Simulation summary

a-InGaO (In:Ga = 3:1), Ga atom (with a share of the trapped electrons; neighbours O at 1.85, 1.88 and 1.93 Å; nearest metal In at 2.56 Å; 4.25 Å from the defect) at interstitial H (charge -1; as a hydroxyl; nearest metals In at 2.7 Å, In at 2.7 Å, In at 2.7 Å, Ga at 2.8 Å and In at 3.2 Å) by LAK ΔSCF on r2SCAN geometries (remark: not checked against measurements; a learned potential made the glass; metals trap two of the electrons, and in HSE06 such forms are almost never as stable as charge +1; includes a lasting rearrangement of the glass; without the cell's charged background, about 0.2 eV higher per unit of positive charge) => Ga 2p core-level binding energy shift relative to the Ga average in the defect-free film -0.21 eV
an SnS-type monolayer of SnTe, lowest form kept from a search in a 2×2 cell, on the polar form's lattice, space group Pmn21 by r2SCAN+rVV10 (remark: not checked against measurements; only roughly relaxed, and may have returned to the polar or another known form) => E_tot w.r.t. the polar form 0.00 meV per 4-atom cell, magnitude of the electrostatic potential step across it 0.000 V, separation of the two outermost atomic planes 3.05 Å
Co on Mo's site beside a vacancy of S in free-standing monolayer 2H-MoS2 by dielectric-dependent range-separated hybrid r2SCAN (remark: a charge is only barely stable; such values missed their lab check) => double acceptor level (1−/2−) above E_v 2.75 eV, double acceptor level (1−/2−) below E_c 0.01 eV, position of the -1/-2 defect transition level relative to E_vac -3.91 eV
the gas-phase reaction HN(CH3)2 + SiF(OSiH3)3 → HF + Si(OSiH3)3(N(CH3)2), second reactant: a molecular model of a fluoride; surface modeled: silica by transition-state theory with Eckart tunneling on ωB97M-V//ωB97X-D3(BJ) (remark: not checked against measurements) => log10 k at 100 °C (high-pressure limit, k in cm³ molecule⁻¹ s⁻¹) -24.3, log10 k at 200 °C (high-pressure limit, k in cm³ molecule⁻¹ s⁻¹) -22.5, log10 k at 300 °C (high-pressure limit, k in cm³ molecule⁻¹ s⁻¹) -21.3, log10 k at 400 °C (high-pressure limit, k in cm³ molecule⁻¹ s⁻¹) -20.4
α-cristobalite SiO2(101) with 4.9 Cl per nm², surface Si atom (bonded to 4 O; 2.9 Å below the surface's top heavy atom; one of 4 alike) by HSE06 ΔSCF on r2SCAN+rVV10 geometries (remark: its lab check passed, but had no case like this) => Si 2p3/2 core-electron binding energy (CEBE) relative to vacuum after calibration to a single measured line 109.13 eV
BCl₃ on hydroxylated bixbyite Y₂O₃(111) with 3.1 bridging OH per nm², intact molecule, surface coverage 0.52 nm^-2 by RPBE-D3//r2SCAN+rVV10 (remark: not checked against measurements) => energy of adsorption, negative when adsorption is favorable -2.95 eV
InGaZnO₄ with an amorphous structure, O atom (neighbours Ga at 1.87 Å (which has 4 O), Ga at 1.92 Å (5 O), In at 2.09 Å (5 O); 2.91 Å from the defect) at an O vacancy (charge 0; the missing O was bonded to 2 In and 1 Ga; nearest metals In at 1.4 Å, Ga at 1.7 Å, In at 2.2 Å, Ga at 3.7 Å and Ga at 3.7 Å) by LAK ΔSCF on r2SCAN geometries (remark: not checked against measurements; a learned potential made the glass) => O 1s core-level binding energy shift relative to the O average in the defect-free film 0.09 eV
Al at the Σ11 (332)[1-10] symmetric tilt grain boundary in fcc Cu, substituting for Cu, 0.83 solute atoms per nm² by LAK + Landauer transport (remark: the same calculation in r2SCAN missed its lab check on pure metals' clean boundaries; may not be converged) => solute contribution to the specific grain boundary resistance 0.002 fΩ m², RA product 0.189 fΩ m², ⟨R⟩, average electron reflection probability 17.5 %, Landauer conductance per unit cross-sectional area 0.9246 ×10¹⁵ S/m²
AlCl₂I/θ-CuAl₂(001) (Al-terminated) by optB88-vdW//rev-vdW-DF2 (remark: the same calculation in rev-vdW-DF2 missed its lab check on binding energies) => harmonic Gibbs free energy of adsorption at 10 Pa and 200 °C -0.77 eV, harmonic Gibbs free energy of adsorption at 10 Pa and 300 °C -0.51 eV, harmonic Gibbs free energy of adsorption at 10 Pa and 400 °C -0.25 eV
elementary step CHCCHCHCHO* + O* → CHCCHCHCO* + OH* on Mo(110) by harmonic transition-state theory on RPBE//rev-vdW-DF2 => log10 of the site-normalized forward rate constant in s⁻¹ at unit coverages, 200 °C -1.2, log10 of the site-normalized forward rate constant in s⁻¹ at unit coverages, 300 °C 1.3, log10 of the site-normalized forward rate constant in s⁻¹ at unit coverages, 400 °C 3.1, lg(k_rev/s⁻¹) at 300 °C, site-normalised, unit coverages 5.6
interstitial H near the a-HfO₂/a-InGaZnO₄ interface, 1.0 Å from interface 2 in a-InGaZnO₄, bonded to 1 O for q = +1 and to 1 Hf + 1 In for q = -1, E_F at the VBM of a-InGaZnO₄, relative to H₂ molecules by r2SCAN (remark: one site in one model; not checked against measurements) => E_f (q = +1) -2.80 eV
OH-terminated amorphous HfO₂ (6.7 OH nm⁻²), surface O atom (bonded to Hf, and to Hf of the adsorbate; level with the adsorbate-free surface's top heavy atom) beside the adsorbed product of the step O-H* + HfCl4 → O-HfCl3* + HCl, adsorbed at a surface density of 0.84 × 10¹⁴ per cm² by r2SCAN ΔSCF on r2SCAN+rVV10 geometries (remark: its lab check passed, but had no case like this; one small patch, and a learned potential made the glass; the product may have lower forms) => O 1s XPS binding energy referred to the vacuum level of the surface before adsorption and calibrated to a single measured peak 534.69 eV, O 1s BE shift from the substrate signal 0.34 eV, initial-state contribution to the substrate-referenced oxygen 1s binding-energy shift 0.07 eV, core-hole screening contribution to the O 1s BE shift relative to the substrate signal 0.27 eV
α-Al2O3 (R-3c), N on O's site next to interstitial H, charge +1, spin 1/2, about C1 symmetry, nucleus: N with 1 H at 1.03 Å and 4 Al at 1.93 to 2.22 Å, part of the defect and with the most spin by HSE06 => ¹⁴N HFC principal value A_ii (lowest in magnitude) -17.6 MHz, principal component of A(¹⁴N) with the second-largest magnitude -17.7 MHz, ¹⁴N hyperfine A-tensor eigenvalue with the largest absolute value 88.4 MHz, part of the ¹⁴N hyperfine constant a_iso due to core-electron spin polarization -34.7 MHz
H loss from cyclo[C(CCH)CCHCHCH]* to the surface, giving cyclo[C(CC)CCHCHCH]* + H*, on Al/Ir-terminated IrAl(110) by harmonic transition-state theory on rev-vdW-DF2 (remark: this method missed its lab check on barriers) => log₁₀ of the forward rate constant k_f (s⁻¹) at 200 °C 0.2, log₁₀ of the forward rate constant k_f (s⁻¹) at 300 °C 2.5, log₁₀ of the forward rate constant k_f (s⁻¹) at 400 °C 4.2, lg(k_rev/s⁻¹) at 300 °C, site-normalised, unit coverages 4.0
gas-phase reaction HfCl4 + Si(OH)(NH2)3 → Hf(OSi(NH2)3)Cl3 + HCl, second reactant: a molecular model of a silanol on nitride; surface modeled: silicon nitride by CCSD(T)//ωB97X-D3(BJ) (remark: not checked against measurements; the new group bends back onto the metal, which a surface may not allow) => enthalpy change from reactants to products at 298 K -51.1 kJ mol⁻¹
Si, Te on a lattice site, defect charge of +2 by PBEsol (partly with r2SCAN force constants) + T-matrix (remark: not checked against measurements) => frequency of resonant phonon scattering 2.4 THz
gas-phase dissociation Al(MeCp)Me⁺ → AlMe + MeCp⁺ by ωB97M-V//ωB97X-D3(BJ) (remark: not checked against measurements; a ground state's spin is unsure) => dissociation energy at 0 K 5.03 eV
amorphous In-Ga-Zn-O (In:Ga:Zn = 4:2:3), O atom (bonded to 2 In and 1 Zn; 3.30 Å from the defect) at interstitial H (charge +1; as a hydroxyl; nearest metals Ga at 2.5 Å, In at 2.5 Å, In at 2.6 Å, Ga at 2.7 Å and In at 2.8 Å) by r2SCAN (remark: such values missed their lab check; a learned potential made the glass) => NQCC C_Q for ¹⁷O 3.61 MHz, electric field gradient asymmetry parameter 0.68
CuAu-I ordered InGaAs2 (P-4m2), Si on In's site next to a vacancy of Ga, an ordered alloy, in its lowest form at each charge by DD-r2SCAN (remark: not checked against measurements) => minimum principal component of the elastic dipole tensor, charge state -1, Fermi level at the valence band maximum (positive for expansion) -15.6 eV, elastic dipole P_mid (intermediate eigenvalue, positive for outward expansion of the crystal), charge -1, E_F = VBM -10.6 eV, most positive principal value of the elastic dipole tensor for charge state -1, Fermi level pinned at the VBM (positive for an expansive defect) -7.6 eV
amorphous Ga-Zn oxide (Ga:Zn = 1:1), Ga atom (bonded to 5 O; 2.95 Å from the defect) at an O vacancy holding one H (charge -1; as H on metal; the missing O was bonded to 2 Ga and 2 Zn; nearest metals Ga at 1.3 Å, Zn at 1.8 Å, Zn at 2.1 Å, Zn at 3.2 Å and Zn at 3.4 Å) by LAK on r2SCAN geometries (remark: such values missed their lab check; a learned potential made the glass; metals trap two of the electrons, and in HSE06 such forms are almost never as stable as charge +1) => C_Q (e²qQ/h) of ⁷¹Ga 21.1 MHz
bare AlN (101̄0) substrate, C atom (in C3H9Si; bonded to 3 H and Si; one of 2 alike) of the adsorbed product of the step SiMe3(NMe2) → SiMe3* + NMe2*, adsorbed at a surface density of 1.08 × 10¹⁴ per cm² by r2SCAN ΔSCF on r2SCAN+rVV10 geometries (remark: its lab check passed, but had no case like this; the product may have lower forms) => C 1s XPS binding energy referred to the vacuum level of the surface before adsorption and calibrated to a single measured peak 288.69 eV
amorphous In-Ga-Zn-O (In:Ga:Zn = 3:1:1), 98 O atoms, melt-quench model no. 4, without defects by r2SCAN with semicore states (remark: such values missed their lab check; a learned potential made the glass) => average absolute nuclear quadrupole coupling constant C_Q of ¹⁷O across all sites 3.33 MHz, mean absolute ¹⁷O C_Q of the 42 OM3 sites (M = metal) 4.41 MHz, mean absolute ¹⁷O C_Q of the 56 OM4 sites (M = metal) 2.53 MHz
rhombohedral YOF (R3̄m, No. 166), C-on-O substitution, growth conditions chosen to minimise the dopant's formation energy, chemical potentials of -0.14 eV (C) and -5.94 eV (O) referenced to the elements by r2SCAN with HSE06 band edges (remark: not checked against measurements) => defect formation energy at the valence band maximum (q = +3) -5.26 eV, defect formation energy at the valence band maximum (q = +2) -2.78 eV, defect formation energy at the valence band maximum (q = +1) 0.45 eV, defect formation energy at the valence band maximum (q = 0) 3.89 eV, defect formation energy at the valence band maximum (q = -1) 7.45 eV, defect formation energy at the valence band maximum (q = -2) 11.74 eV
rutile-phase TiO₂ containing 2 Al in place of Ti and 1 vacant O site per 8 formula units, most stable configuration found, (100)-oriented film, +2% in-plane biaxial strain, P1 symmetry, axes of the ideal rutile cell by LDA (remark: the same calculation in r2SCAN+rVV10 missed its lab check; r2SCAN+rVV10 missed a lab check of how strain shifts anatase's soft mode; undoped rutile TiO2 comes out much too soft) => soft-mode wavenumber along a 269 1/cm, soft-mode frequency (E ∥ b) 269 1/cm, frequency of the c-polarised soft phonon 124 1/cm, soft-mode dielectric strength normalised to the sum over all polar phonons (E ∥ a) 0.14, soft-mode fraction of the ionic dielectric constant along b 0.20, proportion of the ionic dielectric response along c arising from the soft phonon 0.58